First-principles data

formula, case, method, distance between the Cu-H neighbours that the load stretches most (at 0% strain) [Å], "largest interstitial hole radius at 0% strain, measured to the nearest atom centre [Å]"
H interstitial at the Σ5 (210)[001] symmetric tilt GB in fcc Cu, "one H atom per 0.14 nm² of boundary, pulled along its normal at 0 K with the lateral lattice held, 30-site bicrystal 3.6 Å across at its narrowest with boundaries 12 Å apart, strain counted from the clean bicrystal's length", DFT-r2SCAN, 2.03, 2.0